First-principles data

ZnGa2Se4(100) [I-4] on SiO2(001) [P41212] was studied in r2SCAN+rVV10 with HSE06 band edges, where its hole barrier from ZnGa2Se4 into SiO2 equals 3.56 eV and its electron barrier from SiO2 into ZnGa2Se4 equals -1.57 eV.

Ge(110) [Fd-3m] on RbLaO2(10-14) [R-3m] was studied in r2SCAN+rVV10 with HSE06 band edges, where its hole barrier from Ge into RbLaO2 equals 1.91 eV and its electron barrier from RbLaO2 into Ge equals -2.17 eV.